Simulation summary

| Crystal | Symmetry | Case | Theory | net spin magnetization summed over all Ir sites [electrons] | net spin magnetization summed over all N sites [electrons] | net spin magnetization summed over all Si sites [electrons] |
|---|---|---|---|---|---|---|
| beta-Si3N4 | P63/m | interstitial Ir, charge 0, spin 1/2, about C1 symmetry | r²SCAN on HSE06 geometries | 0.78 | 0.22 | 0.00 |